| compound | symmetry | method | mean Ge-site bond distance (CN = 6) [Å] |
|---|---|---|---|
| monoclinic Br3 Cs1 Ge1 I3 Rb1 | #5 | DFT (PBEsol) | 2.625 |
| Ge4S2SeTe | C2/m | DFT (r2SCAN) | 2.802 |
| monoclinic Ge1 Mg4 O8 Sn1 | #10 | DFT (PBEsol) | 1.937 |
| monoclinic Ge2 S1 Se1 Te2 | #12 | DFT (PBE) | 2.730 |
| monoclinic Ge2 Hf1 O8 Si1 | #12 | DFT (r2SCAN) | 1.908 |
| monoclinic Ge6 S1 Se5 | #10 | DFT (PBE) | 2.814 |
| monoclinic ordered GeS0.25Se1.75 | #6 | r2SCAN+D3(BJ) | 2.535 |
| monoclinic ordered Ge0.5Si0.5O2 | #12 | DFT (PBEsol) | 1.867 |